Simulation summary

r2SCAN-D4//ωB97X-D3(BJ) run on ion-pair production in the gas phase (e + HfFCl → HfCl⁺ + F⁻ + e) (remark: not checked against measurements) finished: thermodynamic threshold (T = 0 K) = 10.53 eV
rev-vdW-DF2//r2SCAN+rVV10 run on (111) surface of silicon with every outermost atom terminated by a single hydrogen atom, etch step (*Si)3SiH + F(g) → (*Si)3Si• + HF(g) (F• taking H), computational cell spanning 1.15 nm² in the surface plane (remark: r2SCAN+rVV10 missed its lab check on barriers; a lower path may exist; no saddle was found; semilocal DFT tends to lower or remove radicals' barriers) finished: largest forward energy span between any two states of the reaction profile, including desorption = 0.18 eV
r²SCAN run on monoclinic zirconium(IV) oxide in P2_1/c, point defect Pt_{i} (remark: the spin is unsure; a lower state may be missing) finished: number of unpaired electrons (q = +3) = 1, number of unpaired electrons (q = +2) = 0.0, number of unpaired electrons (q = 0) = 0.0, local magnetic moment on the Pt atom in charge state +3, within its PAW sphere = 0.45 μ_B
rev-vdW-DF2 run on reaction Al(CH3)3* → Al(CH3)2* + CH3* on Al/Ni-terminated NiAl(110) precovered with 1.2 iPr-amd per nm², 1.64 nm² cell, iPr-amd: N,N'-diisopropylacetamidinate (remark: this method missed its lab check on clean surfaces' barriers; the saddle has no imaginary mode on a rigid slab) finished: forward activation barrier from the adsorbed reactant = 0.14 eV, apparent activation barrier, referenced to the gas-phase reactant = -0.38 eV
scalar-relativistic MP2 run on isolated neutral He–Fe atom pair, lowest state found, referenced to the free atoms (remark: not checked against measurements) finished: pair potential V(r) at r = 0.6 Å = 68.83 eV, pair potential V(r) at r = 0.7 Å = 41.24 eV, pair potential V(r) at r = 0.8 Å = 25.20 eV, pair potential V(r) at r = 0.9 Å = 15.69 eV, pair potential V(r) at r = 1 Å = 9.834 eV, pair potential V(r) at r = 1.1 Å = 6.203 eV
rev-vdW-DF2//r2SCAN+rVV10 run on hexafluoroacetylacetone (enol) adsorbed on AlN(0001), with NH2 on three in four of the top Al atoms and NH3 on the rest, coverage 1.00 per nm², reacted: split into C5HO2F6 (unbound) and H (on N), 1 O-H bond opened (remark: not checked against measurements; the slab has an unscreened polarization field; other products may be lower) finished: E_ads for reactive adsorption from the gas phase (negative if exothermic) = -1.18 eV
LDA run on anatase TiO2 supercell of 8 formula units with 2 Ti replaced by Gd and 1 O vacancy, most stable arrangement identified, P1 cell fully relaxed at 0 GPa, ideal anatase axis convention with a ≤ b (remark: not checked against measurements; the anatase cell is probably only metastable; the anatase cell is partly reconstructed) finished: length of lattice vector a = 3.513 angstrom, lattice constant b = 3.552 angstrom, lattice constant c = 10.538 angstrom, volume per formula unit = 32.65 Å³, maximum deviation of the cell angles from 90° = 4.9 °
ωB97M-V//r2SCAN+rVV10 run on atomic Cl adsorbed on GaN(0001), with OH on three in four of the top Ga atoms and H2O on the rest, coverage 0.95 per nm² (remark: not checked against measurements; the slab has an unscreened polarization field; the surface is metastable, as it has a lower form) finished: binding energy to the surface (negative if bound) = -0.48 eV, adsorption energy referenced to half a gas-phase Cl2 molecule = 0.77 eV
RPBE run on platinum in Fm-3m, under (110)[001] shear, all other stress components relaxed (remark: sensitive to the electronic smearing; past the first instability in r2SCAN) finished: true shear stress τ at γ = 21% = 5.03 GPa
LDA run on polar orthorhombic (Pca21) HfO2 with Si on 6.25% of the cation sites, (001) film at +1% biaxial strain, one quasi-random Hf30Si2O64 cell, uniform polarization reversal with oxygen crossing the cation planes, through Pbcm (remark: the same calculation in r2SCAN+rVV10 missed its lab check; the polar phase is strongly distorted; real films switch at far lower fields) finished: forward-switching intrinsic Ec, from the steepest gradient of the energy–polarization path = 22.4 MV/cm, intrinsic coercive field from the maximum slope of the switching path, backward = 23.6 MV/cm
PW6B95-D3(BJ)//ωB97X-D3(BJ) run on product-complex minimum on the gas-phase potential energy surface for the protolysis SiCl(CH3)3 + N2H4 → Si(CH3)3(NHNH2) + HCl, singlet spin state (remark: not checked against measurements) finished: enthalpy at 298 K with respect to the infinitely separated reactants = 24.1 kJ/mol
ωB97M-V//ωB97X-D3(BJ) run on gas-phase dissociation ZnEt(iBu) → Zn(iBu) + C2H5 (remark: not checked against measurements) finished: bond dissociation energy (BDE) at 0 K = 2.85 eV
ωB97M-V/SMD//B3LYP-D4 with 12 explicit outer waters run on C2H6NO monoanion in an aqueous medium, singlet; ligand, in any protonation state: ethanolamine finished: mean IAO-derived total charge carried by the outer-shell waters = -0.57 e
r²SCAN run on In-Ga-Zn oxide (amorphous, 4:2:3 metal atomic ratio), O atom (bonded to 3 In and 1 Zn; 2.64 Å from the defect) at an O vacancy holding one H (charge -1; as H on metal; the missing O was bonded to 3 In; nearest metals In at 1.7 Å, In at 2.1 Å, In at 2.3 Å, Ga at 3.0 Å and Zn at 3.1 Å) (remark: not checked against measurements; a learned potential made the glass; it may ionize in a larger cell; metals trap two of the electrons, and in HSE06 such forms are almost never as stable as charge +1; without the cell's charged background, about 0.2 eV higher per unit of positive charge; with the core hole its sign may differ) finished: initial-state chemical shift of the O 1s binding energy from its mean in the defect-free film = -0.42 eV, defect-induced initial-state shift in the O 1s binding energy of the same atom = -0.26 eV
r²SCAN run on amorphous gallium zinc oxide with an atomic Ga:Zn ratio of 1:5, Zn atom (neighbours O at 1.93, 1.94 and 2.00 Å; nearest metal Zn at 2.88 Å; 1.99 Å from the defect) at an O vacancy holding one H (charge 0; as H on metal; the missing O was bonded to 1 Ga and 3 Zn; nearest metals Ga at 1.7 Å, Zn at 2.0 Å, Zn at 2.0 Å, Zn at 2.2 Å and Zn at 3.1 Å) (remark: not checked against measurements; a learned potential made the glass; the isotropic part lacks core polarization; this form is never the stable one in HSE06) finished: A_iso(⁶⁷Zn) = 99.0 MHz, ⁶⁷Zn HFC tensor principal value of least magnitude = 89.0 MHz, ⁶⁷Zn hyperfine principal value (intermediate in magnitude) = 93.0 MHz, largest-magnitude principal value of the ⁶⁷Zn hyperfine tensor = 115 MHz
GGA-PBEsol run on anatase TiO2, (001) film at +2% biaxial strain, space group I41/amd, the ideal anatase cell's axes a ≤ b (remark: the same calculation in PBEsol on the r2SCAN+rVV10 structure missed its lab check) finished: high-frequency dielectric constant along a = 6.89, ε∞ (E ∥ b) = 6.89, clamped-ion dielectric constant in the c direction = 6.42